Simulation summary

Compound	Space group	System	Functional	Average N–In bond length (3 bonds of the defect N, 64-site supercell, single k-point) [Å]
zinc-blende InP	F-43m	N on P's site next to a vacancy of In, charge -3, C3v symmetry	PBEsol at r²SCAN's lattice	2.116